When As1 O5 Sb1 (space group No. 19) is calculated with r2SCAN meta-GGA, the incompressibility is 67 GPa.

When Mg3 Mn1 Te4 (space group No. 121) is calculated with r2SCAN meta-GGA, the incompressibility is 38 GPa.

When C3 N1 Y8 (space group No. 166) is calculated with DFT (PBEsol), the incompressibility is 68 GPa.

We ran r2SCAN meta-GGA on Ba1 Gd1 Sb1 (space group No. 139) and found that its incompressibility is 37 GPa.

When Sc2Ni3Be (space group P63/mmc) is calculated with r2SCAN meta-GGA, the incompressibility is 138 GPa.

When Ca2 Co4 Ge3 P1 (space group No. 99) is calculated with r2SCAN+rVV10, the incompressibility is 107 GPa.

When ordered Mg0.5Hg0.25Zn0.25Se (space group No. 121) is calculated with r2SCAN meta-GGA, the incompressibility is 53 GPa.

When Cu7 Mn11 O24 (space group No. 1) is calculated with r2SCAN+U, the incompressibility is 161 GPa.